Simulation summary

PET-OMat-S (machine-learned potential) gives BaSr2Hg4 [Immm] (-4.5% biaxial strain in the (001) plane, other dimensions held) a strain-induced change in total energy of 27.56 meV/atom and an average in-plane normal stress (+ tensile, − compressive) of -3.196 GPa.
SevenNet-l3i5 (machine-learned potential) predicts that AlMn [Pm$\bar{3}$m, cubic] (-0.5% isotropic strain within the (110) plane) has a strain-induced change in total energy of 0.457 meV/atom and an average in-plane normal stress (+ tensile, − compressive) of -1.165 GPa.
MACE-MPA-0 (machine-learned potential) gives Al$_{4}$ScN$_{5}$ [Immm, orthorhombic] (-3.6% (001) biaxial strain, out-of-plane dimension fixed) a strain-induced change in total energy of 44.72 meV/atom and an average in-plane normal stress (+ tensile, − compressive) of -23.85 GPa.
PBEsol gives hexagonal CrSi$_{2}$ (+1.5% isotropic strain within the (0001) plane) a strain-induced change in total energy of 6.945 meV/atom and an average in-plane normal stress (+ tensile, − compressive) of 6.224 GPa.